First-principles data

indium and tantalum co-doped Hf$_{0.5}$Zr$_{0.5}$O$_{2}$, antipolar orthorhombic phase (Pbca), at 3.12% and 3.12% of cation sites, respectively, zero stress, one Hf$_{15}$Zr$_{15}$InTaO$_{64}$ special quasirandom structure (SQS); r2SCAN+rVV10 (remark: not checked against measurements); energy referenced to the polar Pca21 structure: -17.1 meV per formula unit
pristine Co(0001), reaction SiMe2(NMe2)2 → SiMe2(NMe2)* + NMe2* (SiMe2(NMe2)2 = bis(dimethylamino)dimethylsilane), 0.84 nm² supercell; RPBE//r2SCAN+rVV10 (remark: r2SCAN+rVV10 missed its lab check on barriers; crowded by its periodic images); activation energy from the adsorbed state: 1.15 eV; transition-state energy referenced to the reactants at infinite separation: 2.20 eV
exchange reaction Ti(CH$_{3}$)Cl$_{3}$(g) + BH$_{3}$(g) → TiHCl$_{3}$(g) + BH$_{2}$CH$_{3}$(g); CCSD(T)//ωB97X-D3(BJ) (remark: not checked against measurements); reaction enthalpy ΔH$_{r}$ (298 K): 9.1 kJ/mol
Cl atom loss from gaseous HfCl(NH$_{2}$)$_{2}$ to form Hf(NH$_{2}$)$_{2}$; CCSD(T)//ωB97X-D3(BJ) (remark: not checked against measurements; the spin-orbit correction may lower a closed shell slightly too much); bond strength (BDE, 0 K): 5.06 eV
gaseous CoI, name: cobalt monoiodide; CCSD(T)//ωB97X-D3(BJ) (remark: not checked against measurements); VIE: 8.26 eV; adiabatic ionization energy: 8.26 eV
antiparallel bilayer of boron phosphide on WS2 sliding from AbA Ba to AbA Cb stacking, stacking listed bottom to top, anions in uppercase, layers strained to a common in-plane lattice constant; DFT-LDA (remark: not checked against measurements); in-plane lattice parameter a: 3.156 Å; change in the electrostatic potential discontinuity, top-side minus bottom-side vacuum: 146.3 mV; switchable 2D polarization (half the absolute change in out-of-plane dipole moment per unit area): 0.648 pC/m; sliding barrier (out of AbA Cb stacking): 29.75 meV per unit cell; sliding barrier per area (out of AbA Cb stacking): 3.448 meV/Å²; sliding barrier (out of AbA Ba stacking): 0.35 meV per unit cell
amorphous Ga-Zn oxide (Ga:Zn = 1:5), O atom (bonded to 3 Zn; 2.10 Å from the defect) at interstitial H (charge -1; as a hydroxyl; nearest metals Zn at 2.5 Å, Zn at 2.6 Å, Zn at 2.7 Å, Zn at 3.0 Å and Zn at 3.0 Å); HSE06 on r2SCAN geometries (remark: such values missed their lab check; a learned potential made the glass; it may ionize in a larger cell; metals trap two of the electrons, and in HSE06 such forms are almost never as stable as charge +1); ¹⁷O quadrupole coupling C_Q (eQV_zz/h): 2.17 MHz
Si$_{0.5}$Ge$_{0.5}$(100) surface with OH on the Si atom and H on the Ge atom of every dimer, on alternating sides of the dimer row, etch step (*Ge)(*GeH)(*Si)Si(OH) + H2O(g) → (*Ge)(*GeH)Si(OH)2 + *SiH (H2O breaking the Si-Si back bond), initial coordination shell of Si: O at 1.66 Å, Si at 2.36 Å, two Ge at 2.40 and 2.47 Å, rupture of the 2.36 Å bond, supercell area 1.22 nm²; rev-vdW-DF2//r2SCAN+rVV10 (remark: not checked against measurements; one random arrangement of the alloy); ΔE$_{ads}$ prior to reaction (< 0 when bound): -0.65 eV; reaction energy from separated reactants to product: -0.54 eV